Simulation summary

Compound	Theory	Remark	Site-to-site standard deviation of the oxygen vacancy filling energy (from ½Cl2, charge 0 → +1, EF at the conduction band minimum) [eV]	Site-to-site standard deviation of the oxygen vacancy filling energy (from ½Cl2, charge +2 → +1, EF at the conduction band minimum) [eV]
Cl_O in a-InGaZnO4	HISS	a learned potential made the glass; not checked against measurements	0.58	0.57